{"compound": "trigonal La2O3(0001) covered by monoclinic MgV2O6(001)", "method": "r²SCAN+rVV10", "work of separation [J/m^2]": 1.32, "shortest interfacial contact distance [Å]": 1.77, "interface dipole barrier [eV]": 2.70}
{"compound": "P6/mmm YSi2(10-11) on P4/nmm CuMnAs(110)", "method": "r²SCAN+rVV10", "work of separation [J/m^2]": 1.80, "shortest interfacial contact distance [Å]": 2.29, "work function of the film minus that of the substrate [eV]": -0.0479}
{"compound": "tetragonal ZnSiAs2(110) covered by tetragonal BaO2(001), coincidence cell 2", "method": "r²SCAN+rVV10", "work of separation [J/m^2]": 0.683, "shortest interfacial contact distance [Å]": 1.58, "interface dipole barrier [eV]": -0.647}
{"compound": "cubic MgAl2O4(110) covered by tetragonal AlInAs2(112) [zincblende (110)]", "method": "r²SCAN+rVV10", "work of separation [J/m^2]": 1.39, "shortest interfacial contact distance [Å]": 1.80, "interface dipole barrier [eV]": 1.11}
{"compound": "R-3m GeSb2Te4(0001) on Pca21 HfO2(100)", "method": "r²SCAN+rVV10", "work of separation [J/m^2]": 0.349, "shortest interfacial contact distance [Å]": 3.17, "interface dipole barrier [eV]": -0.430}
{"compound": "fcc Cu(100) covered by WC-type MoP(10-10)", "method": "r²SCAN+rVV10", "work of separation [J/m^2]": 3.03, "shortest interfacial contact distance [Å]": 2.21, "work function of the film minus that of the substrate [eV]": 0.730}
{"compound": "cubic Si(100) covered by tetragonal AlInP2(112) [zincblende (110)], coincidence cell 4", "method": "r²SCAN+rVV10", "work of separation [J/m^2]": 1.51, "shortest interfacial contact distance [Å]": 2.24, "interface dipole barrier [eV]": -0.0880}
{"compound": "cubic ScNiBi(110) covered by cubic BaF2(110)", "method": "r²SCAN+rVV10", "work of separation [J/m^2]": 0.964, "shortest interfacial contact distance [Å]": 2.01, "interface dipole barrier [eV]": -1.38}
{"compound": "monoclinic Te2O5(001) covered by cubic ZrMo2(111)", "method": "r²SCAN+rVV10", "remark": "this method failed a lab check: work of separation", "work of separation [J/m^2]": 3.97}
{"compound": "cubic Ge(110) covered by cubic RbCl(110), coincidence cell 2", "method": "r²SCAN+rVV10", "work of separation [J/m^2]": 0.294, "shortest interfacial contact distance [Å]": 2.42, "interface dipole barrier [eV]": -2.26}
{"compound": "cubic LaMg(100) covered by bcc Li(100)", "method": "r²SCAN+rVV10", "work of separation [J/m^2]": 1.08, "shortest interfacial contact distance [Å]": 2.69, "work function of the film minus that of the substrate [eV]": -0.468}
{"compound": "hexagonal Mg(0001) covered by kagome CoSn(10-10), coincidence cell 4", "method": "r²SCAN+rVV10", "work of separation [J/m^2]": 2.23, "shortest interfacial contact distance [Å]": 2.60, "work function of the film minus that of the substrate [eV]": 0.441}
{"compound": "spinel MgIn2S4(100) covered by cubic Cu3Au(100)", "method": "r²SCAN+rVV10", "remark": "this method failed a lab check: work of separation", "work of separation [J/m^2]": 1.63}
{"compound": "orthorhombic MoP2(010) covered by orthorhombic Fe3C(010)", "method": "r²SCAN+rVV10", "work of separation [J/m^2]": 2.94, "shortest interfacial contact distance [Å]": 2.20, "work function of the film minus that of the substrate [eV]": -0.557}
{"compound": "fcc Cu(110) covered by tetragonal Hf2Si(101), coincidence cell 4", "method": "r²SCAN+rVV10", "work of separation [J/m^2]": 3.73, "shortest interfacial contact distance [Å]": 2.25, "work function of the film minus that of the substrate [eV]": -0.985}
{"compound": "Fm-3m Pt(110) on R-3m Bi(0001), fit 2", "method": "r²SCAN+rVV10", "work of separation [J/m^2]": 2.54, "shortest interfacial contact distance [Å]": 2.65, "work function of the film minus that of the substrate [eV]": 1.29}